a-InGaZnO₄, Ga atom (neighbours O at 1.84, 1.84 and 1.86 Å; nearest metal Zn at 2.80 Å; 1.63 Å from the defect) with the most spin in its sphere at an O vacancy (charge +1; the missing O was bonded to 2 Ga and 2 Zn; nearest metals Ga at 1.6 Å, Zn at 1.9 Å, Zn at 2.4 Å, Ga at 2.4 Å and Zn at 3.5 Å) by LAK on r2SCAN geometries (remark: not checked against measurements; a learned potential made the glass; the isotropic part lacks core polarization; this form is never the stable one in HSE06) => A_iso(⁶⁹Ga) 1103 MHz, principal hyperfine parameter A_ii(⁶⁹Ga), smallest by absolute value 1037 MHz, intermediate-magnitude principal value of the ⁶⁹Ga hyperfine tensor 1041 MHz, ⁶⁹Ga hyperfine principal value (largest in magnitude) 1230 MHz